Simulation summary

crystal & case & functional & remark & result \\
\hline
gaseous ZrI & name: zirconium monoiodide & r2SCAN-D4//ωB97X-D3(BJ) & not checked against measurements; probably a little low, as the bonds to iodine come out too short & anion vertical detachment energy 1.00 eV \\
gaseous SiH3(iPr-amd) & name: (N,N'-diisopropylacetamidinato)silane & B2GP-PLYP-D3(BJ)//ωB97X-D3(BJ) & not checked against measurements; the ion is at best metastable & anion vertical detachment energy 0.60 eV \\
gaseous CF3OCF=CF2 & name: perfluoro(methyl vinyl ether) & PBE0-D3(BJ)//ωB97X-D3(BJ) & not checked against measurements & anion vertical detachment energy 2.27 eV \\
gaseous C2H5 & name: ethyl radical & PBE0-D3(BJ)//ωB97X-D3(BJ) & not checked against measurements; more diffuse functions might bind the anion more; the ion is at best metastable & anion vertical detachment energy 0.02 eV \\
gaseous AlF3(PMe3) & name: trifluoro(trimethylphosphine)aluminium & ωB97M-V//ωB97X-D3(BJ) & not checked against measurements; the ion is at best metastable & vertical electron detachment energy of the weakly bound anionic fragment complex 2.30 eV \\
gaseous TiO(OH) & name: hydroxooxotitanium & B2GP-PLYP-D3(BJ)//ωB97X-D3(BJ) & not checked against measurements; a ground state's spin is unsure; not a one-electron transition, so may not be a spectrum's first strong band & anion vertical detachment energy 1.10 eV \\
gaseous CoCp(N2) & name: (cyclopentadienyl)(dinitrogen)cobalt & ωB97M-V//ωB97X-D3(BJ) & not checked against measurements; spin-contaminated; not a one-electron transition, so may not be a spectrum's first strong band & anion vertical detachment energy 0.70 eV \\
gaseous C3F6 & name: hexafluoropropene & ωB97M-V//ωB97X-D3(BJ) & not checked against measurements & anion vertical detachment energy 2.04 eV \\
gaseous Ru(CO)(CNMe) & name: carbonyl(methyl isocyanide)ruthenium & r2SCAN-D4//ωB97X-D3(BJ) & not checked against measurements; lacks the spin-orbit correction & anion vertical detachment energy 1.65 eV \\
gaseous SiMe2Cl2 & name: dichlorodimethylsilane & r2SCAN-D4//ωB97X-D3(BJ) & not checked against measurements; the ion is at best metastable & anion vertical detachment energy 2.20 eV \\
gaseous IrCl2(OH) & name: dichloro(hydroxo)iridium & r2SCAN-D4//ωB97X-D3(BJ) & not checked against measurements & anion vertical detachment energy 2.96 eV \\
gaseous AlBr3(SMe2) & name: tribromo(dimethyl sulfide)aluminium & ωB97M-V//ωB97X-D3(BJ) & not checked against measurements; spin-contaminated & vertical electron detachment energy of the weakly bound anionic fragment complex 4.96 eV \\